Calculated properties

At the HISS level, nitrogen vacancy near the Al<sub>2</sub>O<sub>3</sub>/Al<sub>0.25</sub>Ga<sub>0.75</sub>N(0001) interface (0.9 Å inside Al<sub>0.25</sub>Ga<sub>0.75</sub>N from its N-polar (000-1) interface with Al<sub>2</sub>O<sub>3</sub> (interface 2), bonded to 1 Al and 3 Ga) (remark: one site in one model; the same calculation in HSE06 missed its lab check) shows a trap energy E<sub>T</sub> − E<sub>V</sub> for the +1/0 transition, with respect to the Al<sub>0.25</sub>Ga<sub>0.75</sub>N valence band of 4.16 eV and a trap energy E<sub>T</sub> − E<sub>V</sub> for the 0/-1 transition, with respect to the Al<sub>0.25</sub>Ga<sub>0.75</sub>N valence band of 4.57 eV.
According to HISS, interstitial H near the interface of Si3N4 on the polar faces of Al0.25Ga0.75N (0.1 Å into the amorphous Si3N4 from interface 2, the N face, (000-1), of Al0.25Ga0.75N against Si3N4, bonded to 1 N at charge +1, bonded to 1 Si at charge -1) (remark: one site in one model; includes a wider rearrangement of the stack; its depth differs with its charge; the same calculation in HSE06 missed its lab check) has a trap energy E<sub>T</sub> − E<sub>V</sub> for the +1/-1 transition, with respect to the Al<sub>0.25</sub>Ga<sub>0.75</sub>N valence band of 3.92 eV.
At the TASK level, a Ga dangling bond (backed by three N) with Mg in place of the Ga near the interface of SiO2 on the polar faces of Al0.25Ga0.75N (0.6 Å into the Al0.25Ga0.75N from interface 1, the metal face, (0001), of Al0.25Ga0.75N against SiO2) (remark: one site in one model; one charge is only metastable; includes a wider rearrangement of the stack; the same calculation in HSE06 missed its lab check) shows a trap energy E<sub>T</sub> − E<sub>V</sub> for the +1/0 transition, with respect to the Al<sub>0.25</sub>Ga<sub>0.75</sub>N valence band of -0.51 eV.